DFT results

r²SCAN run on Rb2TcF6 (space group P-3m1, No. 164) finished: bulk-to-shear modulus ratio = 1.93, compressional wave velocity = 3.41 km/s, vt = 1.89 km/s, mean sound velocity vm = 2.10 km/s, Debye temperature = 247 K, κL,min = 0.62 W/(m K)
r²SCAN run on BiMo2S2 (space group P21/m, No. 11) finished: stiffness coefficient c44 = 58.1 GPa, stiffness coefficient c55 = 31.1 GPa, stiffness coefficient c66 = 46.0 GPa, stiffness coefficient c15 = 5.3 GPa, stiffness coefficient c25 = -3.9 GPa, stiffness coefficient c35 = 20.6 GPa
r²SCAN run on Zr2ZnGe2 (space group C2/m, No. 12) finished: interband ε2 at 0.5 eV = 65, interband ε2 at 0.75 eV = 43, interband ε2 at 1 eV = 35, interband ε2 at 1.25 eV = 30, interband ε2 at 1.5 eV = 25, interband ε2 at 2 eV = 21
r²SCAN run on Mg13Ga16 (space group I-43m, No. 217) finished: electron occupation of the 4s subshell per gallium atom = 1.4, band center ε_4s − EF of occupied Ga states = -5.99 eV, electron occupation of the 4p subshell per gallium atom = 2.5, band center ε_4p − EF of occupied Ga states = -3.66 eV